## amorphous SiO2 film surface with an areal OH density of 4.1/nm², RuO4 adsorbed on a full inhibitor layer of 2,2,6,6-tetramethyl-3,5-heptanedione (enol) (bound by Hthd + OH* → C11H19O2* + H2O; 1.4 per nm²), less one molecule per cell,, 1.45 nm² periodic slab model
HSE06-D3(BJ)//r2SCAN+rVV10 results
remark: not checked against measurements; one patch of a glass that a learned potential made; the slab has a lower form
molecular ΔE_ads (negative for binding): -0.59 eV

## amorphous Si3N4 with 4.3×10¹⁴ cm⁻² NH2 and 4.3×10¹⁴ cm⁻² NH, tricarbonyl(1,3-cyclohexadiene)ruthenium adsorbed on a full inhibitor layer of acetic acid (bound by AcOH + NH2* → C2H3O2* + NH3; 4.3 per nm²), less one molecule per cell,, 1.16 nm² periodic slab model
ωB97M-V//r2SCAN+rVV10 results
remark: not checked against measurements; one patch of a glass that a learned potential made; the slab has a lower form
molecular ΔE_ads (negative for binding): -0.90 eV

## bare W(110), (diisopropylamino)silane adsorbed on a full inhibitor layer of (dimethylamino)trimethylsilane (bound by SiMe3(NMe2) → SiC5H14N* + ½ H2; 2.0 per nm²), less one molecule per cell,, 1.48 nm² cell
rev-vdW-DF2//r2SCAN+rVV10 results
remark: not checked against measurements
molecular ΔE_ads (negative for binding): -3.14 eV

## Ru(0001) (clean surface), HfCl4 adsorbed on a full inhibitor layer of HCOOH (bound by HCOOH → CHO2* + ½ H2; 7.6 per nm²), 1.57 nm² periodic slab model
rev-vdW-DF2//r2SCAN+rVV10 results
remark: not checked against measurements
molecular ΔE_ads (negative for binding): -0.71 eV